Calculated properties

1. Zr3Au [#123]: r2SCAN+SOC DOS near EF (about ±0.2 eV) 0.740 states/eV per atom
2. β-niobium subcarbide [#162], Sn_Nb center, 1 out of 18: r2SCAN+SOC (remark: doubtful: the average over energy may be far from the value at the Fermi level itself, and can even change the other way) DOS near EF (about ±0.4 eV) 0.432 states/eV per atom
3. CsRbHgTe [#216], V_Hg^{0} center, 32-atom supercell, elemental reference states: hybrid DFT (HSE06) (remark: doubtful: it includes the strain energy of another functional's geometry) E_form -0.1 eV
4. GaAl3AsPSb2 [#8]: PET-OMat-S (machine-learned potential) bulk modulus B0 57 GPa
5. Sb6S4Se2Te3, S_Se^{0} center (3-fold site) in a sheet, supercell size: 30 atoms: DFT-PBEsol calculated largest eigenvalue gap in the neighborhood of the Fermi level 0.542 eV, calculated energy separation between the highest filled and lowest empty states 0.542 eV
6. Heusler MnFe2Si: SOGGA11 DOS near EF (about ±0.4 eV) 0.922 states/eV per atom, electron spin polarization in an energy window around EF 79.88 %, highest spin moment of any atom 2.491 μB
7. RbLiH2Br4 [#23]: hybrid DFT (HSE06) calculated VBM–CBM gap 5.5 eV
8. (001)-oriented MgRh2Si surface [#63], 14.0 Å thin film: hybrid DFT (HSE06) DOS near EF (about ±0.2 eV) 0.336 states/eV per atom
9. PtAg8 [#139]: hybrid DFT (HSE06) volume per atom 17 Å^3/atom
10. WSn3S5Se3 [#8], P_S center (site 1 of 3), 1 out of 10: HSE03 DOS near EF (about ±0.4 eV) 0.268 states/eV per atom
11. Ag2TeS3 [Cc], (010) surface, 11.4 Å film: PBEsol+D3 conduction band minimum below the vacuum level 3.7 eV
12. Cs2ThI6 [#225]: hybrid DFT (HSE06) (remark: doubtful) harmonic mean of the directional hole effective masses 1.111 mₑ
13. (010)-oriented CdSnAsSb surface [#9], 9.0 Å thin film: hybrid DFT (HSE06) conduction band minimum below the vacuum level 4.1 eV
14. CaRh2 [Fd-3m], neutral Rh vacancy, 24-atom cell: DFT (r2SCAN) DOS near EF (about ±0.4 eV) 0.891 states/eV per atom
15. Nb7WCo16 [#215]: DFT (r2SCAN) density 9.986 g/cm^3, average nearest-neighbor distance 2.476 angstrom, unit cell dimension a 6.661 angstrom, average distance between Nb and its 16 nearest neighbours 2.796 angstrom, average distance between W and its 16 nearest neighbours 2.768 angstrom
16. (100)-oriented FeTi2Si2 surface [#127], 6.0 Å thin film: PBEsol+DMFT maximum long-time d-shell magnetic moment in the paramagnetic phase 1.173 μB, maximum equal-time d-shell moment 2.108 μB, quasiparticle mass renormalisation 1.956
17. CaLaCo4Ge4 [#123]: PET-OMat-S (machine-learned potential) lowest ω_opt(Γ) (< 0 if imaginary) 82.98 cm-1
18. G-phase Ti6Ni7Al16, V_Ti^{0} center, 29-atom supercell, elemental reference states: AM05 (remark: doubtful: it includes the strain energy of another functional's geometry) E_form 2.8 eV
19. AgInP2Se6 [#163], 2D form, 4-layer-thick film: HISS ionization potential 6.4 eV
20. Y3Cu4Si2 [C2/m]: PET-OMat-S (machine-learned potential) volume per atom 19 Å^3/atom
21. K3ScTa2O9 [#164], W_Ta center, 1 out of 6: DFT (r2SCAN) substitutional energy 0.2 eV
22. FePb2 [#140]: SevenNet-l3i5 (machine-learned potential) second-order elastic constant C44 4.66 GPa, highest Γ-point phonon frequency of the simulation cell 123.5 cm-1, Poisson's ratio (Voigt–Reuss–Hill average) 0.436, longitudinal sound velocity vl (polycrystalline) 2.793 km s⁻¹, transverse acoustic velocity vT in polycrystalline form 0.943 km s⁻¹, Debye temperature from elastic wave velocities 113.4 K
23. BaCoF6 [#166], V_Ba^{0} center, 32-atom supercell, elemental reference states: BEEF-vdW (remark: doubtful: it includes the strain energy of another functional's geometry) E_form 12.6 eV
24. HfTiCo2Cu2Al2 [P-4m2], neutral Al-on-Cu antisite, 32-atom cell, from the pure elements: optPBE-vdW (remark: doubtful: it includes the strain energy of another functional's geometry) E_form 0.0 eV
25. K2SrNiN6O12 [Fm-3], neutral Sr-on-K antisite, 44-atom cell: PBEsol+U net spin magnetisation per cell 4.999 μB, highest spin moment of any atom 1.568 μB
26. (001)-oriented Ti3Zn2N surface [#213], 6.8 Å thin film: DFT (r2SCAN) average nearest-neighbor distance 2.147 angstrom, slab thickness between the outermost nuclei 6.111 angstrom, minimum atomic pair distance r_min 1.832 angstrom
27. Ra2NaAg3Si2S8 [#3]: DFT-PBEsol volume per atom 23 Å^3/atom
28. Y2O2BrI [#99], Te_Br center, 1 out of 4: GW (G0W0 from HSE06) calculated largest eigenvalue gap in the neighborhood of the Fermi level 2.713 eV, calculated energy separation between the highest filled and lowest empty states 1.725 eV
29. PdNiIn3 [#164]: PET-OMat-S (machine-learned potential) ΔHf -0.3 eV per atom
30. AuCoF6 [P-1], sheet, 2 layers: rVV10 cleaving energy 0.4 J m⁻²
31. IrO2 (iridium dioxide) [#136], Se_Ir center, doped with 6.25% selenium: hybrid DFT (HSE06) DOS near EF (about ±0.4 eV) 0.369 states/eV per atom
32. Cs2Ge3Te5 [C2/m], (010) surface, 8.7 Å film: DFT (r2SCAN) surface energy γ 0.2 J m⁻²